Crystal & System & Functional & Remark & Result \\
\hline
surface reaction CHC(ads) → C2(ads) + H(ads) on Co/Si-terminated CoSi(100) with 13.7 Si adatoms per nm² & 1.17 nm² cell & optB88-vdW//rev-vdW-DF2 & the same calculation in rev-vdW-DF2 missed its lab check on clean surfaces' barriers & activation energy (E$_{a}$) relative to the adsorbed reactant state 1.93 eV; transition-state destabilisation relative to the clean surface, both energies referenced to the gas (positive = less stable) 0.73 eV \\
reaction Ir(acac)(CO)2* → Ir(acac)(CO)* + CO* on Ir(211) & acac: acetylacetonate & rev-vdW-DF2 & this method missed its lab check & activation energy (E$_{a}$) relative to the adsorbed reactant state 0.02 eV; saddle-point energy with respect to the gaseous reactant -4.34 eV \\
the reaction SiBr* → Br* + Si* on W(110) & - & optB88-vdW//rev-vdW-DF2 & the same calculation in rev-vdW-DF2 missed its lab check; the saddle is mainly another motion than the bond's breaking & activation energy (E$_{a}$) relative to the adsorbed reactant state 0.29 eV \\
surface reaction BH$_{2}$N(C(CH$_{3}$)(NCH$_{3}$))(CH$_{3}$)(ads) → Me-amd(ads) + BH$_{2}$(ads) on Rh(111) & Me-amd: N,N'-dimethylacetamidinate & r²SCAN+rVV10//rev-vdW-DF2 & the same calculation in rev-vdW-DF2 missed its lab check; the slab's lower magnetic state isn't used & activation energy (E$_{a}$) relative to the adsorbed reactant state 0.86 eV; saddle-point energy with respect to the gaseous reactant -2.55 eV \\
decomposition of surface-bound MoI$_{2}$ to surface-bound MoI and I on Mo(110) with 10.7 coadsorbed N atoms per nm² & 1.12 nm² cell & rev-vdW-DF2 & this method missed its lab check on clean surfaces' barriers; the surface itself rearranges; the layer has a lower arrangement that the search missed; the barrier may be too high, as the path starts above the reactants' lowest state; the layer rearranges into a higher form than its reference, and a lower one may exist & activation energy (E$_{a}$) relative to the adsorbed reactant state 1.43 eV \\
dissociation step *Sc(C$_{2}$H$_{5}$)I$_{2}$ → *ScI$_{2}$ + *C$_{2}$H$_{5}$ on the (111) facet of Al$_{3}$Sc terminated by both Al and Sc & - & optB88-vdW//rev-vdW-DF2 & the same calculation in rev-vdW-DF2 missed its lab check & activation energy (E$_{a}$) relative to the adsorbed reactant state 0.60 eV \\
the reaction Al(CH3)3Cl* → Al(CH3)2Cl* + CH3* on Al/Rh-terminated RhAl(110) & - & r²SCAN+rVV10//rev-vdW-DF2 & the same calculation in rev-vdW-DF2 missed its lab check; a pose with a barely broken bond is lower & activation energy (E$_{a}$) relative to the adsorbed reactant state 0.19 eV \\
reaction cyclo[C(CH2CH3)CH2CH2CHCH]* → EtCpH* + H* on Co(0001) & EtCpH: 1-ethylcyclopentadiene & rev-vdW-DF2 & this method missed its lab check & activation energy (E$_{a}$) relative to the adsorbed reactant state 0.29 eV \\
loss of a C atom from COH* to the Si-terminated NiSi$_{2}$(111) surface, leaving OH* + C* & - & rev-vdW-DF2 & this method missed its lab check & activation energy (E$_{a}$) relative to the adsorbed reactant state 0.65 eV \\
the reaction Al(N(CH3)2)(hfac)* → Al(N(CH3)2)* + hfac* on Al-terminated θ-CuAl2(001) & hfac: hexafluoroacetylacetonate & RPBE//rev-vdW-DF2 & the barrier may be too low, as DFT didn't follow the whole path; the barrier may be far too high, as the path may not begin at the reactant's lowest pose & activation energy (E$_{a}$) relative to the adsorbed reactant state 1.38 eV \\
reaction Ti(CH3)2Cp2* → Ti(CH3)2(Cp)* + (Cp)* on Al-terminated Al3Ti(110) & - & rev-vdW-DF2 & this method missed its lab check; it probably has a faster way to split; only an estimate, as no saddle converged & activation energy (E$_{a}$) relative to the adsorbed reactant state 1.95 eV; saddle-point energy with respect to the gaseous reactant 1.30 eV \\
dissociation of adsorbed C$_{2}$H$_{4}$ into adsorbed CH$_{2}$CH and H on the N/Ti-terminated TiN(100) surface & - & optB88-vdW//rev-vdW-DF2 & the same calculation in rev-vdW-DF2 missed its lab check & activation energy (E$_{a}$) relative to the adsorbed reactant state 1.46 eV; saddle-point energy with respect to the gaseous reactant 0.96 eV \\
SiH$_{3}$CH$_{2}$CHCH$_{2}$* → CH$_{2}$CHCH$_{2}$* + SiH$_{3}$* over the Si-terminated (011) facet of IrSi (b < a < c) & - & rev-vdW-DF2 & this method missed its lab check; a pose with a barely broken bond is lower; it probably has a faster way to split & activation energy (E$_{a}$) relative to the adsorbed reactant state 1.28 eV \\
the reaction HN(CH3)2* → N(CH3)2* + H* on Al-terminated γ-TiAl(110) & - & RPBE//rev-vdW-DF2 & - & activation energy (E$_{a}$) relative to the adsorbed reactant state 1.25 eV; saddle-point energy with respect to the gaseous reactant 0.69 eV \\
the reaction cyclo[C(CH2CH3)(O)CHCHCHCHCH]* → cyclo[C(CH2CH3)(O)CHCCHCHCH]* + H* on Ru(0001) & - & rev-vdW-DF2 & this method missed its lab check & activation energy (E$_{a}$) relative to the adsorbed reactant state 0.83 eV \\
surface reaction CH$_{3}$NCH(ads) → CH$_{3}$NC(ads) + H(ads) on the Mo/N-terminated (001) plane of β-Mo$_{2}$N & - & optB88-vdW//rev-vdW-DF2 & the same calculation in rev-vdW-DF2 missed its lab check & activation energy (E$_{a}$) relative to the adsorbed reactant state 0.57 eV \\
the reaction CH3Cl* → CH3* + Cl* on Ni-terminated δ-Ni2Si(100) (axes b < a < c) & - & RPBE//rev-vdW-DF2 & - & activation energy (E$_{a}$) relative to the adsorbed reactant state 0.87 eV; saddle-point energy with respect to the gaseous reactant 0.63 eV \\
splitting of chemisorbed AlClI$_{2}$ into adsorbed AlClI and an iodine adatom on Al-terminated Al$_{3}$Ta(110) & - & optB88-vdW//rev-vdW-DF2 & the same calculation in rev-vdW-DF2 missed its lab check & activation energy (E$_{a}$) relative to the adsorbed reactant state 0.35 eV; saddle-point energy with respect to the gaseous reactant -2.17 eV \\
reaction Ni(EtCp)* → Ni* + (EtCp)* on Al/Ni-terminated NiAl(110) & - & RPBE//rev-vdW-DF2 & - & activation energy (E$_{a}$) relative to the adsorbed reactant state 2.10 eV \\
reaction Ta(NH3)Cp(CO)* → TaCp(CO)* + NH3* on N-terminated ε-TaN(10-11) & - & optB88-vdW//rev-vdW-DF2 & the same calculation in rev-vdW-DF2 missed its lab check; the barrier may be far too high, as the path may not begin at the reactant's lowest pose & activation energy (E$_{a}$) relative to the adsorbed reactant state 0.39 eV \\
H elimination from cyclo[CH$_{2}$CH$_{2}$CHCHCH]* to give CpH* and H* on the Ni/Si-terminated (111) facet of NiSi & - & r²SCAN+rVV10//rev-vdW-DF2 & the same calculation in rev-vdW-DF2 missed its lab check & activation energy (E$_{a}$) relative to the adsorbed reactant state 1.33 eV \\
reaction acac* → CH3CCHC(CH3)O* + O* on Al-terminated RuAl(100) & acac: acetylacetonate & rev-vdW-DF2 & this method missed its lab check & activation energy (E$_{a}$) relative to the adsorbed reactant state 0.65 eV \\
splitting of chemisorbed CH$_{2}$CH into adsorbed C$_{2}$H$_{2}$ and a hydrogen adatom on Si-terminated Mo$_{3}$Si(110) & - & r²SCAN+rVV10//rev-vdW-DF2 & the same calculation in rev-vdW-DF2 missed its lab check & activation energy (E$_{a}$) relative to the adsorbed reactant state 0.77 eV \\
surface reaction SiCl$_{3}$(a) → SiCl$_{2}$(a) + Cl(a) on the Si termination of hexagonal MoSi$_{2}$(10$\bar{1}$1) & - & RPBE//rev-vdW-DF2 & the saddle is mainly another motion than the bond's breaking & activation energy (E$_{a}$) relative to the adsorbed reactant state 0.38 eV \\